{"formula": "La2Co2Sn2C", "sg": "C2/m", "xc": "r2SCAN", "elastic stiffness constant C11 [GPa]": 107, "elastic stiffness constant C12 [GPa]": 62.4, "elastic stiffness constant C13 [GPa]": 51.7, "elastic stiffness constant C22 [GPa]": 188, "elastic stiffness constant C23 [GPa]": 71.6, "elastic stiffness constant C33 [GPa]": 142}
{"formula": "Mg2SeO3F2", "sg": "No. 62", "xc": "r2SCAN", "linear pressure coefficient of Eg [meV/GPa]": 12.3, "calculated volume deformation potential of the band gap aV [eV]": -0.94, "calculated volume deformation potential of the minimum direct band gap [eV]": -0.97, "bulk modulus [GPa]": 76.6}
{"formula": "Bi2Ca3Sb", "sg": "No. 193", "case": "121Sb Mössbauer resonance", "xc": "r2SCAN+rVV10", "Sb isomer shift relative to InSb [mm/s]": 0.19, "electric quadrupole interaction parameter eQV_zz for antimony [mm/s]": -20.33, "electric field gradient (EFG) Vzz at antimony nuclei [×10²¹ V/m²]": 46.4, "EFG asymmetry (Sb)": 0.00}
{"formula": "TiBa2S4", "sg": "No. 62", "xc": "HSE06", "calculated band-gap energy [eV]": 2.95}
{"formula": "Al2Tb3", "sg": "No. 136", "xc": "r2SCAN", "remark": "metallic, and in good metals electrons carry most of the heat", "Pugh's ratio B/G": 1.61, "speed of longitudinal sound waves [km/s]": 4.06, "S-wave velocity VS [km/s]": 2.37, "average speed of sound [km/s]": 2.63, "Debye temperature [K]": 264, "κ_min [W m-1 K-1]": 0.56}
{"formula": "Zr2CuLi3S6", "sg": "No. 12", "xc": "r2SCAN", "first-neighbor distance r(Zr–S) [angstrom]": 2.56, "first-neighbor distance r(Cu–S) [angstrom]": 2.60, "first-neighbor distance r(Li–S) [angstrom]": 2.60}
{"formula": "AuCu3Ca4", "sg": "No. 25", "xc": "r2SCAN", "bulk modulus K [GPa]": 43}
{"formula": "NiCoGaO4", "sg": "P4122", "xc": "r2SCAN+U", "first-neighbor distance r(Ga–O) [angstrom]": 1.86, "first-neighbor distance r(Co–O) [angstrom]": 1.92, "first-neighbor distance r(Ni–O) [angstrom]": 2.03}